Simulation summary

## Li2TeI6 in R-3
PET-OMat-S+D3(BJ) (machine-learned potential) results
Hill shear modulus: 11.66 GPa
modulus of elasticity (Hill average): 27.60 GPa
C11: 36.82 GPa
C12: 6.20 GPa
C13: 5.11 GPa
C33: 26.25 GPa

## hexagonal La-Cu-Zn compound LaCu₂Zn₃ in P6/mmm
r2SCAN meta-GGA results
ρλ product along [001]: 11.12 10⁻¹⁶ Ω m²